Computed values

compound	space group	system	method	remark	result
CoNiRuV	#47	neutral antisite Co on the Ru sublattice (Co$_{\mathrm{Ru}}$), 32-atom cell, from the pure elements	PBEsol	-	formation energy -0.1 eV
Ti$_{4}$Zr	#87	-	PET-MAD-S 1.6 (machine-learned potential)	-	bulk modulus 78 GPa
Ti3RhPt2	P4/mmm	-	HSE06	doubtful: it includes the strain energy of another functional's geometry	formation energy -0.9 eV/atom
PtTe$_{6}$V$_{2}$	-	2D sheet	TM	-	work function 4.9 eV
Pb$_{6}$Se$_{5}$	#12	(010) face, 6.3 Å film	HISS	-	calculated band gap 0.2 eV
Ta4W5Mo	P4/mmm	(110) surface, 4.5 Å film	r2SCAN	-	work function 4.7 eV
A15 Cr$_{3}$Ir	-	Ru replacing Cr (Ru$_{\mathrm{Cr}}$), 1 in 24	r2SCAN+rVV10	-	density of states within about 0.4 eV of the Fermi level 1.216 states/eV per atom
C$_{6}$Si$_{5}$W	#3	N replacing C (N$_{\mathrm{C}}$) (next to 3 Si and 1 W), 1 in 12	r2SCAN	-	substitution energy -0.5 eV
RhCu3Al6	P3m1	Ga substituting for Al (site 1 of 6), 1 in 18	r2SCAN+SOC	-	substitution energy 0.3 eV
Al$_{5}$CoFe$_{4}$	#123	-	r2SCAN	doubtful	density of states within about 0.4 eV of the Fermi level 0.802 states/eV per atom; spin polarisation near the Fermi level -70.57 %; largest spin moment on one atom 1.249 μB
HgZnSTe	P2	-	rVV10	-	shear modulus (Hill average) 13.28 GPa; Young's modulus (Hill average) 35.06 GPa; Poisson's ratio (Hill average) 0.320
La3YO6	P-6m2	neutral O vacancy, 30-atom cell	HSE06	doubtful: the moment doesn't fit the electron count, so bands are partly filled on this k-mesh	calculated widest gap near the Fermi level 2.061 eV; calculated gap between filled and empty levels 0.000 eV; net spin moment of the cell 1 μB; largest spin moment on one atom 0.041 μB
RbKS	Pnma	(100) surface, 12.2 Å film	HSE06	-	calculated smallest direct gap 2.331 eV
Zr3CrAl2C2	P3m1	-	HSE03	-	density of states within about 0.4 eV of the Fermi level 0.293 states/eV per atom; spin polarisation near the Fermi level -7.10 %; largest spin moment on one atom 2.525 μB
V3Cu	Cmmm	(010) surface, 9.7 Å film	HISS	doubtful: it includes the strain energy of another functional's geometry	surface energy 2.5 J/m2
Ti5In2Sn	I4/mmm	-	HSE06	doubtful: it includes the strain energy of another functional's geometry	formation energy -0.3 eV/atom